Calculated properties

[r2SCAN+rVV10] O_N at the 180° (10-10) domain wall in wurtzite AlN, zigzag IDB* under -2% biaxial strain normal to the polar axis, one defect in charge state +1 per 92 Å² of boundary: shortest bond of O (at its best place at the wall) = 1.89 Å, Bader charge of O (at its best place at the wall) = -1.79 e, shortest bond of O (in its preferred domain) = 1.92 Å, Bader charge of O (in its preferred domain) = -1.80 e
[r2SCAN+rVV10] B_Al + O_N complex at the (10-10)-plane 180° domain wall in wurtzite AlN, zigzag IDB* with a defect of charge +1 per 93 Å² of wall, located at (0.333, 0.667, 0) and (-0.333, 0.333, 0) in non-polar parent coordinates: shortest bond of O (in its preferred domain) = 1.84 Å, Bader charge of O (in its preferred domain) = -1.75 e
[r2SCAN+rVV10] Y_Al + O_N complex at the (10-10)-plane 180° domain wall in wurtzite AlN, zigzag IDB* with a defect of charge +1 per 93 Å² of wall, located at (0.333, 0.667, 0) and (-0.333, 0.333, 0) in non-polar parent coordinates: shortest bond of O (in its preferred domain) = 1.89 Å, Bader charge of O (in its preferred domain) = -1.73 e